Within r2SCAN+rVV10 shifted to the HSE06 gap, CsLa₂CuTeS₃ (Cmcm) is found to have a calculated E_onset − Eg of 0.88 eV, an E_onset (direct absorption, α = 10/μm) of 3.31 eV, a direct contribution to the absorption coefficient at 589 nm of 0.00 per μm and a theoretical maximum power conversion efficiency of a 0.5 μm thick solar cell from direct absorption of 4.0 %.
TlSmSe2 (R-3m) was studied in r2SCAN+rVV10 shifted to the HSE06 gap (remark: 4f levels left out), where its calculated E_onset − Eg equals 0.95 eV, its E_onset (direct absorption, α = 10/μm) equals 3.38 eV, its direct contribution to the absorption coefficient at 589 nm equals 0.00 per μm and its theoretical maximum power conversion efficiency of a 0.5 μm thick solar cell from direct absorption equals 6.0 %.
Rb₂Pu₂ZrTe₆ (C2/m) was studied in r2SCAN+rVV10 shifted to the HSE06 gap, where its calculated E_onset − Eg equals 0.44 eV, its E_onset (direct absorption, α = 10/μm) equals 2.21 eV, its direct contribution to the absorption coefficient at 589 nm equals 4.2 per μm and its theoretical maximum power conversion efficiency of a 0.5 μm thick solar cell from direct absorption equals 20.4 %.
Within r2SCAN+U shifted to the HSE06 gap, Li₃Ni₃FeO₈ (P1̄) is found to have a calculated E_onset − Eg of 0.68 eV, an E_onset (direct absorption, α = 10/μm) of 2.54 eV, a direct contribution to the absorption coefficient at 589 nm of 0.00 per μm and a theoretical maximum power conversion efficiency of a 0.5 μm thick solar cell from direct absorption of 9.9 %.
Within r2SCAN shifted to the HSE06 gap with spin–orbit coupling, K₃InBi₂ (Ibam) is found to have a calculated E_onset − Eg of 0.00 eV, an E_onset (direct absorption, α = 10/μm) of 1.10 eV, a direct contribution to the absorption coefficient at 589 nm of 24 per μm and a theoretical maximum power conversion efficiency of a 0.5 μm thick solar cell from direct absorption of 3.5 %.
Within r2SCAN+rVV10 shifted to the HSE06 gap, Rb2PdSe16 (P-4b2) is found to have a calculated E_onset − Eg of 0.25 eV, an E_onset (direct absorption, α = 10/μm) of 2.03 eV, a direct contribution to the absorption coefficient at 589 nm of 15 per μm and a theoretical maximum power conversion efficiency of a 0.5 μm thick solar cell from direct absorption of 22.5 %.
Within r2SCAN+rVV10 shifted to the HSE06 gap, NaBa₂AcTe₄ (P2/m) is found to have a calculated E_onset − Eg of 0.74 eV, an E_onset (direct absorption, α = 10/μm) of 2.75 eV, a direct contribution to the absorption coefficient at 589 nm of 0.11 per μm and a theoretical maximum power conversion efficiency of a 0.5 μm thick solar cell from direct absorption of 9.9 %.
C₆H₅IN₂O₂ (P1̄) was studied in r2SCAN+rVV10 shifted to the HSE06 gap, where its calculated E_onset − Eg equals 0.06 eV, its E_onset (direct absorption, α = 10/μm) equals 2.44 eV, its direct contribution to the absorption coefficient at 589 nm equals 0.00 per μm and its theoretical maximum power conversion efficiency of a 0.5 μm thick solar cell from direct absorption equals 13.5 %.